SrMgAg, thin (100)-oriented layer, slab thickness of about 8 Å, indexed in the ordered cell, Ag atoms nearest the surface replaced with Cu
functional: DFT-LDA
vacuum work function: 3.42 eV

SrPd$_2$Sb (space group Pnma, orthorhombic), (100) face, 11.6 Å thin film
functional: TM
calculated VBM–CBM gap: 0.00 eV

MgCd$_2$Zn$_2$Se$_5$ (space group R3m, rhombohedral), (11-20) face, 8.3 Å thin film
functional: r²SCAN+D3(BJ)-ATM
surface energy γ: 0.47 J m-2

MgCdTe$_2$ (space group C2/m, monoclinic), $\mathrm{Cd_{Te}}^{0}$ center (next to 2 Cd and 4 Mg), cell size N$_{atoms}$ = 48
functional: DFT (PBEsol)
density of states within about 0.4 eV of the Fermi energy: 0.119 states/eV per atom

Hf$_3$Ni$_4$Si$_4$ (space group Immm, orthorhombic), $\mathrm{Zr_{Hf}}$ center (6-fold site), substituted fraction x = 1/9
functional: DFT (r2SCAN)
energy of substitution: -0.33 eV

Zn$_4$CdIn$_3$Ga$_4$ (space group I4mm, tetragonal)
functional: r²SCAN+D3(BJ)-ATM
formation enthalpy: 0.08 eV atom⁻¹

K2Hg2AsSb (space group P3m1), (11-20) surface, 7.0 Å film
functional: r²SCAN+D4
surface energy γ: 0.42 J m-2

HfZrMo, thin (100)-oriented layer, thickness ≈ 8 Å, Nb substituted for the outermost Zr
functional: DFT (r2SCAN)
vacuum work function: 3.47 eV

IrB (space group Pnma, orthorhombic)
functional: hybrid DFT (HSE06)
calculated VBM–CBM gap: 0.00 eV

BaPt2As2 (space group I4/mmm), (100) surface, 8.9 Å film
functional: DFT (r2SCAN)
vacuum work function: 3.94 eV

Ge (space group P4$_3$2$_1$2, tetragonal), $\mathrm{Sn_{Ge}}$ center (site 1 of 2), substituted fraction x = 1/48
functional: hybrid DFT (HSE06)
calculated width of the largest electronic gap close to E$_F$: 0.849 eV
calculated gap between the highest occupied and lowest unoccupied levels: 0.849 eV

Nb$_3$Ir (space group Pm-3n, cubic), $\mathrm{Au_{Nb}}$ center, substituted fraction x = 1/24
functional: PET-MAD-S 1.6 (machine-learned potential)
energy of substitution: 0.51 eV